I loss from SiI2CH3* to give SiICH3* and I* on the Si-terminated (10-11) facet of hexagonal-phase MoSi2; r²SCAN+rVV10//rev-vdW-DF2 (remark: the same calculation in rev-vdW-DF2 missed its lab check; the surface itself rearranges); energy barrier for the surface reaction from the adsorbed initial state 0.17 eV
reaction Ni(CH2CHCH)* → Ni* + CH2CHCH* on Al/Ni-terminated NiAl(110) precovered with 6.4 Al(CH3) per nm², slab cell with a surface area of 0.94 nm²; RPBE//rev-vdW-DF2 (remark: the layer rearranges into a higher form than its reference, and a lower one may exist; an adsorbed state may be short-lived; the barrier may be far too high, as the path may not begin at the reactant's lowest pose; the saddle has no imaginary mode on a rigid slab; the barrier may be too low, as DFT didn't follow the whole path); energy barrier for the surface reaction from the adsorbed initial state 1.09 eV; Ea of the reverse step, with the products adsorbed apart as the reference 1.08 eV
the reaction Ru(CH3)Cp(CO)2* → Ru(CH3)Cp(CO)* + CO* on Ru(0001); rev-vdW-DF2 (remark: this method missed its lab check; the saddle has no imaginary mode on a rigid slab; it probably has a faster way to split); energy barrier for the surface reaction from the adsorbed initial state 0.19 eV; Ea,app (from the gas-phase reactant) -2.64 eV
Cl-transfer step from adsorbed IrCl2 to the Ir(111) surface, IrCl2* → IrCl* + Cl*; rev-vdW-DF2 (remark: this method missed its lab check; a bond is so stretched that an adsorbate may be little more than its pieces); energy barrier for the surface reaction from the adsorbed initial state 0.23 eV
the reaction AlBrCl2* → AlCl2* + Br* on Al/Sc-terminated Al3Sc(111); RPBE//rev-vdW-DF2; energy barrier for the surface reaction from the adsorbed initial state 0.12 eV; Ea,app (from the gas-phase reactant) -0.91 eV
the reaction SiH4* → SiH3* + H* on Si-terminated C54-TiSi2(111) precovered with 4.4 CH3CH(CH3)O per nm², 1.36 nm² cell; optB88-vdW//rev-vdW-DF2 (remark: the same calculation in rev-vdW-DF2 missed its lab check on clean surfaces' barriers; the surface itself rearranges; the layer rearranges into a lower form than its reference; an adsorbed state may be short-lived; it may split as it lands; the layer has a lower arrangement that the search missed; counts from the reactant's rearranged layer; the top may be too high, as its layer is in a higher form than the reactant's; the search may have missed a lower arrangement of the layer); energy barrier for the surface reaction from the adsorbed initial state 0.89 eV
the reaction Al(C2H5)3Cl* → Al(C2H5)2Cl* + C2H5* on Al-terminated Al3Ti(110); rev-vdW-DF2 (remark: this method missed its lab check; an earlier saddle may be higher; only an estimate, as no saddle converged; further bonds break past the saddle); energy barrier for the surface reaction from the adsorbed initial state 0.27 eV
reaction Al(EtCp)Cl2* → AlCl2* + (EtCp)* on Al/Ir-terminated IrAl(110); optB88-vdW//rev-vdW-DF2 (remark: the same calculation in rev-vdW-DF2 missed its lab check); energy barrier for the surface reaction from the adsorbed initial state 0.56 eV; Ea,app (from the gas-phase reactant) -2.40 eV
SiClCH₃* → CH₃* + SiCl* on the Si-terminated ZrSi₂(021) surface (c < a < b); optB88-vdW//rev-vdW-DF2 (remark: the same calculation in rev-vdW-DF2 missed its lab check); energy barrier for the surface reaction from the adsorbed initial state 1.41 eV
the reaction CH3N* → CH2N* + H* on Al-terminated θ-CuAl2(001); RPBE//rev-vdW-DF2; energy barrier for the surface reaction from the adsorbed initial state 1.39 eV
hydrogen transfer from adsorbed CH2NCH to the N-terminated ε-TaN(10-11) surface to form adsorbed CH2NC; optB88-vdW//rev-vdW-DF2 (remark: the same calculation in rev-vdW-DF2 missed its lab check; the barrier may be too low, as DFT didn't follow the whole path); energy barrier for the surface reaction from the adsorbed initial state 1.21 eV
Cl-transfer step from adsorbed AlHCl2 to the W(110) surface, AlHCl2* → AlHCl* + Cl*; optB88-vdW//rev-vdW-DF2 (remark: the same calculation in rev-vdW-DF2 missed its lab check); energy barrier for the surface reaction from the adsorbed initial state 0.02 eV; Ea,app (from the gas-phase reactant) -2.85 eV
O-transfer step from adsorbed CCHCHCCHC(C)O to the Rh(211) surface, CCHCHCCHC(C)O* → CCHCHCCHCC* + O*; r²SCAN+rVV10//rev-vdW-DF2 (remark: the same calculation in rev-vdW-DF2 missed its lab check; the slab's lower magnetic state isn't used); energy barrier for the surface reaction from the adsorbed initial state 0.96 eV
dissociation of adsorbed MoO2I2 into adsorbed MoO2I and I on C-precovered Mo(110) (8.9 C atoms per nm²), slab cell with a surface area of 1.12 nm²; RPBE//rev-vdW-DF2 (remark: the surface itself rearranges; the layer rearranges into a higher form than its reference, and a lower one may exist; it may split as it lands; the layer has a lower arrangement that the search missed; may include a further rebuilding of the surface); energy barrier for the surface reaction from the adsorbed initial state 0.06 eV
NH2* -> NH* + H* on δ-Ni2Si(100) with Ni termination, in the b < a < c setting; optB88-vdW//rev-vdW-DF2 (remark: the same calculation in rev-vdW-DF2 missed its lab check); energy barrier for the surface reaction from the adsorbed initial state 1.57 eV
decomposition of adsorbed SiN to N and Si adatoms over nickel/silicon-terminated NiSi(111); RPBE//rev-vdW-DF2; energy barrier for the surface reaction from the adsorbed initial state 0.76 eV
H-transfer step from adsorbed CHC(C)OH to the Cu(111) surface, CHC(C)OH* → CHC(C)O* + H*; rev-vdW-DF2 (remark: this method missed its lab check); energy barrier for the surface reaction from the adsorbed initial state 1.68 eV
H abstraction from adsorbed SiH3OC(CH3)(CHC(CH3)(O)), giving SiH2OC(CH3)(CHC(CH3)(O))* + H*, on Si-terminated CoSi2(111); rev-vdW-DF2 (remark: this method missed its lab check; a lower, chelated state may have been missed; the saddle is mainly another motion than the bond's breaking); energy barrier for the surface reaction from the adsorbed initial state 0.26 eV
the reaction SiCl2(CH3)2* → SiCl(CH3)2* + Cl* on Ni(111); r²SCAN+rVV10//rev-vdW-DF2 (remark: the same calculation in rev-vdW-DF2 missed its lab check; further bonds break past the saddle); energy barrier for the surface reaction from the adsorbed initial state 0.50 eV; Ea,app (from the gas-phase reactant) -0.16 eV
H transfer from adsorbed SiHOC(CH3)(CHC(CH3)(O)) to the Si-terminated (011) surface of MnP-type RhSi (lattice constants b < a < c) to form SiOC(CH3)(CHC(CH3)(O))* and H*; RPBE//rev-vdW-DF2; energy barrier for the surface reaction from the adsorbed initial state 0.71 eV
reaction C2* → 2 C* on Ru/Si-terminated CsCl-type RuSi(110); rev-vdW-DF2 (remark: this method missed its lab check; the surface itself rearranges; only an estimate, as no saddle converged); energy barrier for the surface reaction from the adsorbed initial state 1.25 eV
decomposition SiH3Cl* → SiH3* + Cl* over Si-terminated PtSi(011), indexed with b < a < c; rev-vdW-DF2 (remark: this method missed its lab check); energy barrier for the surface reaction from the adsorbed initial state 0.43 eV; Ea,app (from the gas-phase reactant) 0.12 eV
the reaction HCO* → CO* + H* on Al/Rh-terminated RhAl(110); r²SCAN+rVV10//rev-vdW-DF2 (remark: the same calculation in rev-vdW-DF2 missed its lab check); energy barrier for the surface reaction from the adsorbed initial state 0.68 eV
dissociation of adsorbed CH3CHCHN(CH2)CH2 into CH2CHCHN(CH2)CH2* and H* on Si-terminated NiSi2(111); r²SCAN+rVV10//rev-vdW-DF2 (remark: the same calculation in rev-vdW-DF2 missed its lab check); energy barrier for the surface reaction from the adsorbed initial state 1.30 eV
loss of one F atom from adsorbed AlHF2 to the Al/Co-terminated CoAl(110) surface, leaving AlHF* and F*; optB88-vdW//rev-vdW-DF2 (remark: the same calculation in rev-vdW-DF2 missed its lab check); energy barrier for the surface reaction from the adsorbed initial state 0.73 eV; Ea,app (from the gas-phase reactant) -1.87 eV